Computed values

We ran DFT-PBEsol on a neutral tantalum monovacancy (site 1 of 2) in trigonal WNbTa$_2$C$_2$ [#156] (24-atom supercell, elemental reference states) and found that its formation energy is 5.34 eV.
When the hexagonal NiCo$_5$ (10-10) surface [#189] (11.1-Å-thick slab) is calculated with r²SCAN+rVV10, the magnetic moment per atom is 1.67 μB/atom.
When a neutral O interstitial in In2GaBAs4 [Pmm2] (32-atom cell) is calculated with DFT (r2SCAN), the largest displacement magnitude among host-lattice atoms is 0.843 Å.
When orthorhombic Mn$_6$V$_5$Si [#65] is calculated with DFT-PBEsol, the B$_0$ is 260 GPa.
When Bi substituting for Te (site 1 of 4) in InAl3Te4 [P63mc] (1 in 24) is calculated with r²SCAN+D4 (remark: doubtful: it includes the strain energy of another functional's geometry), the ΔE$_{sub}$ is 1.75 eV.
When the orthorhombic NiTaB (001) surface [#63] (6.1-Å-thick slab) is calculated with DFT-PBEsol, the work function φ is 4.48 eV.
When monoclinic Pt$_4$Y$_5$ [#12] is calculated with SG4 (remark: doubtful: it includes the strain energy of another functional's geometry), the formation enthalpy is -1.02 eV/atom.
When trigonal Zn$_3$Hg$_2$CdTe$_6$ [#157] is calculated with MACE-MPA-0 (machine-learned potential), the average volume per atom is 33.2 Å^3/atom.
When a neutral tin antisite on the manganese site in tetragonal Sn$_2$Mn$_2$Ba [#139] (25-atom supercell) is calculated with DFT-PBEsol, the average outward breathing displacement of the defect's nearest neighbours is 0.175 Å and the largest displacement magnitude among host-lattice atoms is 0.191 Å.
We ran DFT (r2SCAN) on palladium-site cobalt in rhombohedral InAuPd$_2$Sc$_4$ [#166] (on 1 of 8 sublattice sites) and found that its average DOS within approximately ±0.4 eV of the Fermi level is 0.653 states/eV per atom, its degree of spin polarisation around E$_F$ is 0.43 % and its maximum local spin moment is 1.743 μB.
When the trigonal Al$_2$Ta$_3$ZrC$_2$ (11-20) surface [#156] (4.7-Å-thick slab) is calculated with HISS, the computed band gap is 0.00 eV.
When a neutral sulfur monovacancy (site 1 of 2) in monoclinic AuAgS$_2$ [#14] (32-atom supercell, elemental reference states) is calculated with MACE-MPA-0+D3(BJ) (machine-learned potential), the formation energy is 1.55 eV.
When silicon-site gallium (next to 3 C) in monoclinic Ge$_2$SiC [#6] (on 1 of 6 sublattice sites) is calculated with DFT (r2SCAN), the average DOS within approximately ±0.4 eV of the Fermi level is 0.074 states/eV per atom.
When titanium-site bismuth (site 2 of 2) in D024 Pt$_3$Ti (on 1 of 12 sublattice sites) is calculated with TM, the average DOS within approximately ±0.4 eV of the Fermi level is 0.553 states/eV per atom.
We ran vdW-DF2 on zirconium-site hafnium in tetragonal VTi$_3$Zr$_2$C$_6$ [#123] (on 1 of 8 sublattice sites) and found that its average DOS within approximately ±0.4 eV of the Fermi level is 0.296 states/eV per atom.
When the tetragonal AgBa$_2$O$_4$ (001) surface [#139] (12.9-Å-thick slab) is calculated with SevenNet-l3i5 (machine-learned potential), the surface energy γ is 0.34 J m⁻².
When the rhombohedral BiHgAs (11-20) surface [#160] (6.0-Å-thick slab) is calculated with PET-OMAD-S (machine-learned potential), the surface energy γ is 0.37 J m⁻².
We ran DFT-PBEsol on tantalum-site rhodium in orthorhombic lanthanum tantalate (with 12.5% rhodium) and found that its computed energy of the lowest unoccupied state relative to the highest occupied state is 0.280 eV.
We ran DFT (r2SCAN) on the monoclinic Zn$_2$Hg$_2$STe$_3$ (010) surface [#8] (4.3-Å-thick slab) and found that its computed min. direct gap is 2.370 eV.
When a neutral fluorine monovacancy (next to 1 Li, 1 Na and 2 Y) in orthorhombic Y$_2$LiNaF$_8$ [#63] (24-atom supercell, elemental reference states) is calculated with TM (remark: doubtful: it includes the strain energy of another functional's geometry), the formation energy is 6.74 eV.
When monoclinic PtHf$_3$S$_4$Te$_4$ [#10] is calculated with DFT (LDA), the average DOS within approximately ±0.4 eV of the Fermi level is 0.288 states/eV per atom.
We ran DFT-PBEsol on the cubic Al$_3$Tm (111) surface [#221] (7.2-Å-thick slab) and found that its average DOS within approximately ±0.2 eV of the Fermi level is 2.555 states/eV per atom, its degree of spin polarisation around E$_F$ is -66.28 % and its maximum local spin moment is 1.338 μB.
When indium-site cadmium in orthorhombic InZn$_3$Au$_4$ [#51] (on 1 of 4 sublattice sites) is calculated with DFT-PBEsol, the ΔE$_{sub}$ is -0.23 eV.
We ran DFT (r2SCAN) on cubic InZr$_3$C [#221] and found that its average DOS within approximately ±0.4 eV of the Fermi level is 0.507 states/eV per atom.
We ran r²SCAN+D4 on the (010) surface of InGaAl2N4 [C2/m] (7.5 Å film) and found that its work function φ is 4.58 eV.
When monoclinic Cu$_2$AgCa$_2$ [#15] is calculated with AM05, the average DOS within approximately ±0.2 eV of the Fermi level is 0.441 states/eV per atom.
We ran TM on a neutral Ga vacancy (site 3 of 4) in Ga4TeSe3 [Pmn21] (32-atom cell, from the pure elements) (remark: doubtful: it includes the strain energy of another functional's geometry) and found that its formation energy is 2.20 eV.
When the tetragonal NiMnSrGe$_2$ (100) surface [#119] (4.1-Å-thick slab) is calculated with DFT (r2SCAN), the work function φ is 3.09 eV.
When the rhombohedral Al$_2$Mo$_3$W$_3$ (10-10) surface [#155] (6.0-Å-thick slab) is calculated with HISS, the average DOS within approximately ±0.2 eV of the Fermi level is 0.565 states/eV per atom.
When Ru4Co7Ni [P3m1] is calculated with DFT-PBEsol, the average DOS within approximately ±0.4 eV of the Fermi level is 1.161 states/eV per atom, the degree of spin polarisation around E$_F$ is -17.11 % and the maximum local spin moment is 1.726 μB.
We ran PBEsol+D3(BJ) on Sr substituting for Rb in RbAgC2 [P4/mmm] (1 in 8) (remark: doubtful: it includes the strain energy of another functional's geometry) and found that its ΔE$_{sub}$ is -0.82 eV.
When a sheet of SiS [Cmc21] (2 layers) is calculated with rVV10, the conduction band minimum below the vacuum level is 4.77 eV.